When the reaction O-Zr(NEtMe)3* + H2O → O-Zr(NEtMe)2(OH)* + HNEtMe (co-reactant's ligand exchange; following O-H* + Zr(NEtMe)4 → O-Zr(NEtMe)3* + HNEtMe; the grafted Zr is bonded to one O and one OH of the surface) on OH-covered a-InGaZnO₄ with 6.9 OH nm⁻² (surface supercell of 1.16 nm²) is calculated with r2SCAN+rVV10 (remark: one patch of a glass that a learned potential made), the Bader charge on the reacting Zr atom in the transition state is 2.55 e and the Bader charge on the reacting N atom in the transition state is -1.22 e. We ran r2SCAN-D4//PBE0-D3(BJ) on the gas-phase reaction Si(nPr)Cl3 + HF → SiFCl3 + C3H8 (remark: not checked against measurements; the barrier from the reactants' complex may be much higher) and found that its one-step enthalpic barrier at 298 K, measured from the isolated reactants is 149.4 kJ/mol. When the loss of one Br atom from adsorbed BBr₃ to the W(110) surface, leaving BBr₂* and Br* is calculated with harmonic transition-state theory on r2SCAN+rVV10//rev-vdW-DF2 (remark: the same calculation in rev-vdW-DF2 missed its lab check on barriers; the saddle is mainly another motion than the bond's breaking), the log10(kf/s⁻¹) at 200 °C is 11.4, the log10(kf/s⁻¹) at 300 °C is 11.6, the log10(kf/s⁻¹) at 400 °C is 11.7, the log10(k_rev/s⁻¹) at 300 °C, per site at unit coverages is -16.9 and the log10 of the reactive sticking probability at 300 °C is 0.0. We ran RPBE-D3//r2SCAN+rVV10 on MoF₆ on the rutile TiO₂ (110) surface, bare (coverage 0.87 per nm², reacted: split into MoOF4 (with O from the surface, on O and Ti) and 2 × F (on Ti), 2 Mo-F bonds opened) (remark: not checked against measurements; depends on the slab's thickness; other products may be lower) and found that its E_ads for reactive adsorption from the gas phase (negative if exothermic) is -2.02 eV. When a surface Al atom (bonded to 6 Ru and 2 Al, and to O of the adsorbate; 0.1 Å above the adsorbate-free surface's top heavy atom) beside intact adsorbed HCOOH on bare RuAl(110) (coverage 1.00 per nm²) is calculated with r2SCAN+rVV10 (remark: at best metastable, as a reacted form is lower), the shortest Al-Ru bond distance is 2.52 Å, the longest Al–Ru bond length is 2.68 Å, the smallest bonded Al–Al distance is 2.95 Å, the upper end of the Al–Al bond-length range is 2.97 Å and the surface–adsorbate Al–O bond length is 1.93 Å. We ran scalar-relativistic MP2 on the Ga + Os system (two neutral atoms in free space) (lowest-lying state found, unrestricted orbitals) (remark: unlike r2SCAN's) and found that its net number of unpaired electrons at 1.5 Å is 1. We ran HSE06 (relaxed in HSE06) on interstitial H in amorphous In-Ga oxide (In:Ga = 2:1) (mean over samples) (remark: a learned potential made the glass; not checked against measurements; the RPA puts such levels lower in energy; some of its traps are shallow in r2SCAN, and may ionise in a larger cell) and found that its depth of the thermodynamic transition level ε(+1/-1) below the CBM, using the most stable site for each charge is -0.77 eV. When bis(cyclopentadienyl)cobalt adsorbed on a full inhibitor layer of aniline (bound by aniline → C6H6N* + ½ H2; 5.4 per nm²) on pristine Cu(111) (supercell area of 1.48 nm²) is calculated with transition-state theory on rev-vdW-DF2//r2SCAN+rVV10 (remark: not checked against measurements; with estimated vibrations), the Arrhenius activation energy for molecular desorption (250 °C) is 0.50 eV, the log10(k_des/s⁻¹) for molecular desorption at 150 °C is 10.5, the log10(k_des/s⁻¹) for molecular desorption at 250 °C is 11.7 and the log10(k_des/s⁻¹) for molecular desorption at 350 °C is 12.4.